DFT results

formula & space group & case & functional & remark & result \\
\hline
InAl3N2P2 & Cm & on the lattice of InAl3N2As2 & HSE06 & doubtful & computed electronic band gap 0.3 eV \\
La2CrMoO8 & C2 & +2% uniaxial strain along [001] & SevenNet-0 (machine-learned potential) & - & atomic volume 14 Å³ per atom \\
CaTe (calcium telluride) & P63/mmc & at 1.5 GPa, started as wurtzite & r2SCAN & - & lowest ω_opt(Γ) (< 0 if imaginary) 58.35 1/cm; one-third of the trace of the high-frequency dielectric tensor 4.641; mean long-wavelength refractive index 2.154; birefringence n∥ − n⊥ relative to the optic axis 0.221 \\
Li2HfCl6 & R-3 & -3% uniaxial strain along [11-20], other dimensions held & optB88-vdW & - & computed electronic band gap 4.0 eV \\